DFT results

Task: estimate the r²SCAN result for a Zn atom (bonded to 3 O; to 4 O without the defect; 2.47 Å from the defect) at an O vacancy holding one H (charge -1; as H on metal; the missing O was bonded to 2 Ga and 2 Zn; nearest metals Ga at 1.8 Å, Zn at 2.5 Å, Ga at 2.9 Å, In at 3.3 Å and Zn at 3.5 Å) in reduced-density amorphous InGaZnO4 (ρ = 5.24 g cm⁻³) (remark: not checked against measurements; a learned potential made the glass; it may ionize in a larger cell; metals trap two of the electrons, and in HSE06 such forms are almost never as stable as charge +1; includes a lasting rearrangement of the glass; without the cell's charged background, about 0.2 eV higher per unit of positive charge; with the core hole its sign may differ).
Answer: initial-state Zn 1s core-level shift (CLS) from the mean Zn binding energy in the defect-free film 0.84 eV and initial-state Zn 1s core-level shift (CLS) from the same atom's binding energy in the pristine structure 0.16 eV

Task: estimate the r²SCAN result for a Zn atom (neighbours O at 1.90, 1.95, 2.03 and 2.13 Å; nearest metal Zn at 2.71 Å; 2.55 Å from the defect) at interstitial H (charge +1; as a hydroxyl; nearest metals Zn at 2.5 Å, Zn at 2.5 Å, Zn at 2.6 Å, Zn at 2.6 Å and Zn at 2.6 Å) in amorphous In-Zn oxide (In:Zn = 1:3) (remark: not checked against measurements; a learned potential made the glass; includes a lasting rearrangement of the glass; without the cell's charged background, about 0.2 eV higher per unit of positive charge; with the core hole its sign may differ).
Answer: initial-state Zn 1s core-level shift (CLS) from the mean Zn binding energy in the defect-free film 0.66 eV and initial-state Zn 1s core-level shift (CLS) from the same atom's binding energy in the pristine structure -0.55 eV

Task: estimate the r²SCAN result for a Zn atom (bonded to 5 O; 3.40 Å from the defect) at interstitial H (charge -1; as H on metal; nearest metals Zn at 1.6 Å, Zn at 1.7 Å, Ga at 2.3 Å, Zn at 2.9 Å and Zn at 3.0 Å) in In-Ga-Zn oxide (amorphous, 1:3:6 metal atomic ratio) (remark: not checked against measurements; a learned potential made the glass; usually not the lowest form at this charge; without the cell's charged background, about 0.2 eV higher per unit of positive charge; with the core hole its sign may differ).
Answer: initial-state Zn 1s core-level shift (CLS) from the mean Zn binding energy in the defect-free film -0.31 eV and initial-state Zn 1s core-level shift (CLS) from the same atom's binding energy in the pristine structure -0.03 eV